DFT results

| Formula | Symmetry | System | Functional | Result |
|---|---|---|---|---|
| Au2GaNiSc4 | R-3m, no. 166 | - | HSE06 hybrid DFT | bulk modulus B 105 GPa |
| Al5Co2Ir2Rh | P4/mmm, no. 123 | - | r2SCAN meta-GGA | bulk modulus B 217 GPa |
| As2Ba2CuNi | P-6m2, no. 187 | - | DFT-LDA | ΔE_f -0.7 eV/atom |
| In5AlP4Sb2 | P3m1 | - | r2SCAN meta-GGA | crystallographic density D_x 4.829 g cm⁻³; average distance from each atom to its closest neighbor 2.571 Å; a 4.270 Å; unit-cell parameter c 21.09 Å; avg. NN distance at the P site (4 neighbors) 2.564 Å |
| CdMg4Se8Zn3 | C2, no. 5 | - | r2SCAN meta-GGA | volume per atom 25 A^3/atom |
| MnNiSn | F-43m, no. 216 | - | HSE06 hybrid DFT | net magnetic moment μ 1.3 μ_B/atom |
| Zn2SnO4 (zinc orthostannate) | C2/m, no. 12 | - | GGA-PBEsol | volume per atom 13 A^3/atom |
| Se2TeZn3 | I-4m2, no. 119 | - | HSE06 hybrid DFT | theoretical band gap E_g 2.0 eV |
| AlNbC2 | P4/mmm | - | DFT-LDA | volume per atom 10 A^3/atom |
| Ga3Hf5 | P63/mcm, no. 193 | +0.8% (0001) biaxial strain | r2SCAN meta-GGA | theoretical band gap E_g 0.0 eV |
| Co2IrMo2Pt3 | Pmm2, no. 25 | - | HSE06 hybrid DFT | volume per atom 14 A^3/atom |
| AuPdSn | F-43m, no. 216 | - | GGA-PBEsol | ΔE_f -0.1 eV/atom |